Computed values

tetragonal molybdenum vanadium nitride MoVN2 (space group P4/mmm), at 20 GPa by DFT (PBEsol) (remark: doubtful) -> density of states within about 0.2 eV of the Fermi level 0.686 states/eV per atom
tetragonal Co-Ni-Cu compound CoNi6Cu (space group P4/mmm), -1.6% uniaxial strain along [001] by DFT (PBEsol) -> lattice constant a 3.495 Å, lattice constant c 6.837 Å, density 9.439 g/cm³, mean distance to the nearest neighbour 2.435 Å, shortest distance from Cu to its first shell of neighbours 2.463 Å, longest distance from Cu to its first shell of neighbours 2.471 Å